DFT results

Measurements on GaSb (F-43m) find a Knoop hardness of 450 kgf/mm², or 4.41 GPa (300 K), a longitudinal speed of sound of 4.26 km/s (298 K), a transverse speed of sound of 2.52 km/s and a Debye temperature of 266 K (zincblende, 300 K). We ran AM05 on GaSb (remark: doubtful) and found that its empirical Vickers hardness estimate is 4.586 GPa, its longitudinal wave velocity of the polycrystalline aggregate is 4.078 km/s, its shear sound speed (polycrystalline) is 2.365 km/s and its θ_D from the mean sound velocity is 253.5 K.